Computed values

Calculations on a (11-20)-oriented slab of Rb<sub>2</sub>K<sub>2</sub>BeAs<sub>2</sub> (film thickness ~8 Å, plane indexed on the ordered lattice, Mg replacing the outermost Be atoms) with r2SCAN yield a computed bandgap energy of 0.60 eV.